DFT results

| Crystal | Symmetry | Functional | Remark | Energy of mixing from As2O3 and As2S3 in the C2 structure [meV/atom] |
|---|---|---|---|---|
| As2SO2 | C2 | SevenNet-l3i5+D3(BJ) (machine-learned potential) | doubtful: the cell and its end members may not have kept one structure | 47.14 |